| Crystal | Symmetry | Method | Result |
|---|---|---|---|
| YRe4Si2 | No. 136 | r²SCAN | nearest neighbours (Re–Si) 2.44 Å; nearest neighbours (Y–Si) 3.00 Å |
| Sc3Pd3Ge2Si | No. 189 | r²SCAN | nearest neighbours (Pd–Si) 2.53 Å; nearest neighbours (Pd–Ge) 2.59 Å; nearest neighbours (Sc–Ge) 2.79 Å |
| CsTe4Se2 | P1 | r2SCAN+rVV10 | nearest neighbours (Te–Se) 2.51 Å; nearest neighbours (Te–Te) 2.77 Å; nearest neighbours (Cs–Se) 3.44 Å |
| Nb2Ir2Au | No. 127 | r²SCAN | nearest neighbours (Nb–Ir) 2.63 Å; nearest neighbours (Au–Au) 2.92 Å |
| Ni6CuB2 | No. 71 | r²SCAN | nearest neighbours (B–B) 1.84 Å; nearest neighbours (Ni–B) 2.00 Å; nearest neighbours (Cu–B) 2.30 Å; nearest neighbours (Ni–Cu) 2.32 Å |
| TlAgHg2F8 | No. 47 | r²SCAN | nearest neighbours (Tl–F) 2.22 Å; nearest neighbours (Hg–F) 2.31 Å; nearest neighbours (Ag–F) 2.43 Å |
| CaMg2PtAl3Ge2 | No. 38 | r²SCAN | nearest neighbours (Pt–Al) 2.55 Å; nearest neighbours (Al–Ge) 2.59 Å; nearest neighbours (Mg–Pt) 2.71 Å; nearest neighbours (Ca–Ge) 2.95 Å |
| Ni2IrGe | P4/mmm | r²SCAN | nearest neighbours (Ir–Ge) 2.56 Å; nearest neighbours (Ni–Ni) 2.56 Å |
| HgPd4F12 | No. 139 | r²SCAN | nearest neighbours (Pd–F) 2.01 Å; nearest neighbours (Hg–F) 2.41 Å |
| Ce8Re13B12 | No. 166 | r²SCAN | nearest neighbours (B–B) 1.83 Å; nearest neighbours (Re–B) 2.19 Å; nearest neighbours (Re–Re) 2.50 Å; nearest neighbours (Ce–B) 2.80 Å |
| Ni8Al2Si | No. 12 | r²SCAN | nearest neighbours (Ni–Si) 2.34 Å; nearest neighbours (Ni–Al) 2.39 Å; nearest neighbours (Ni–Ni) 2.42 Å |
| Mg4Pt5Sn6 | R3m | r²SCAN | nearest neighbours (Mg–Pt) 2.69 Å; nearest neighbours (Pt–Sn) 2.69 Å |